Computed values

CrMo2O6 (P21/c) was studied in DFT-PBE, where its magnetic moment per atom equals 0.28 μ_B/atom.
Eu2Lu4Zn3Al3 (I4/mmm) was studied in DFT-r2SCAN, where its G equals 35 GPa and its Young's modulus (Y) equals 87 GPa.
Within DFT-r2SCAN, SiAsH (R-3) is found to have a crystallographic density Dx of 3.20 g/cm3, a decomposition energy ΔEd (compound minus competing phases) of 44 meV atom⁻¹ and a cohesive energy of 3.33 eV/atom.
Within DFT-r2SCAN, L21 Pd2MnSn is found to have a formation energy per atom of -0.53 eV/atom.
Within DFT-HSE06, Li4PbO4 (Cmcm) is found to have a calculated bandgap of 3.01 eV.
Within r2SCAN+U, Mn(ClO4)2 (R-3) is found to have a cell volume per atom of 14.1 Å3/atom.
Li2ScAlO4 (P2/m) was studied in DFT-r2SCAN, where its magnetic moment per atom equals 0.00 μ_B/atom.
CsPtTl (F-43m) was studied in DFT-PBE, where its formation energy per atom equals 0.02 eV/atom.